Computed values

Crystal & Case & Functional & Remark & Result \\
\hline
amorphous SiO2 bearing 2.1 trimethylsiloxy groups and 2.1 OH groups per nm² & etch step (*O)3Si(OSi(CH3)3) + HF(g) + H2O(g) → (*O)2SiF(OSi(CH3)3) + *OH + H2O(g) (HF breaking the Si-O back bond, with H2O as the proton's relay), Si site, reactant r(Si-O) = 1.59, 1.61, 1.65, 1.65 Å, rupture of the 1.61 Å bond, A_cell = 1.45 nm² & rev-vdW-DF2//r2SCAN+rVV10 & not checked against measurements; a better way to the gas may need less; one patch of a glass that a learned potential made; one site of one small amorphous model & energy required to desorb the volatile reaction product 0.45 eV \\
surface-fluorinated β-Ga2O3(010), 11.6 F nm⁻² & ligand transfer F* + Si(CH3)3(NMe2) → NMe2* + SiF(CH3)3, which hands NMe2 to a top Ga atom (originally bonded to 3 F and 2 O), surface unit cell of 1.37 nm² & HSE06-D3(BJ)//r2SCAN+rVV10 & not checked against measurements; includes a rearrangement after desorption; the surface is metastable, as it has a lower form & reaction energy of the product desorption step -0.31 eV \\
non-crystalline Si3N4 with surface concentrations [NH2] = 4.3 nm⁻² and [NH] = 4.3 nm⁻² & etch step (*N)SiF3 + HCl(g) → *NH + SiClF3(g) (HCl breaking the last Si-N back bond; once the site has reacted with 2 HF), four-coordinate Si site, Si-F = 1.57/1.58/1.59 Å and Si-N = 1.68 Å in the initial state, 1.68 Å bond dissociates, 1.16 nm² periodic cell & rev-vdW-DF2//r2SCAN+rVV10 & not checked against measurements; a better way to the gas may need less; its edge-sharing tetrahedra may be unusually reactive; one patch of a glass that a learned potential made; one site of one small amorphous model; the reference surface relaxed to a lower form; the surface is metastable, as it has a lower form & energy required to desorb the volatile reaction product 0.16 eV \\
Si(100)-(2×1), with one F on each dimer atom & etch step (*Si)SiF3 + Br(g) → *Si• + SiBrF3(g) (Br• breaking the last Si-Si back bond; once the site has reacted with 2 F2), 1.18 nm² cell & RPBE//r2SCAN+rVV10 & not checked against measurements; its electronic state is in doubt & reaction energy of the product desorption step -0.33 eV \\
clean rutile SnO2(110) surface & etch step *OH + *OH → *O + H2O(g) (H2O forming from OH and a neighbouring OH; once the site has reacted with 2 HF), 1.29 nm² supercell & HSE06-D3(BJ)//r2SCAN+rVV10 & not checked against measurements; a better way to the gas may need less; sensitive to the slab's thickness & energy required to desorb the volatile reaction product 2.05 eV \\
fluorinated (-111) surface of monoclinic HfO2 with 18.3 F atoms per nm² & etch step *HfF4 + *O + HF(g) + HF(g) → *HfF4-F + *O-H + HF(g) (HF splitting its H-F bond over HfF4 and O, with a second HF as the proton's relay), initial Hf site coordination: 3 O at 1.96/1.98/2.22 Å + 4 F at 2.01/2.05/2.14/2.34 Å, A_cell = 1.31 nm² & r2SCAN+rVV10 & not checked against measurements; a better way to the gas may need less; the product is barely a minimum; the surface is metastable, as it has a lower form & reaction energy of the product desorption step 0.56 eV \\
Ta(110) with its terrace covered by 3.3 F per nm² & etch step *TaF3 + *F → TaF4(g) (the Ta is an adatom, and takes F from the terrace), surface unit cell of 1.23 nm² & rev-vdW-DF2//r2SCAN+rVV10 & not checked against measurements; the open-shell product is less sure & reaction energy of the product desorption step 3.20 eV; ΔE_des of the volatile product from its most stable adsorbed configuration located 3.43 eV \\
pristine (1-102) facet of α-Al2O3 & etch step *OH + *OH → *O + H2O(g) (H2O forming from OH and a neighbouring OH; once the site has reacted with 2 HF), 1.22 nm² supercell & HSE06-D3(BJ)//r2SCAN+rVV10 & not checked against measurements; a better way to the gas may need less; the product is barely a minimum & energy required to desorb the volatile reaction product 2.33 eV \\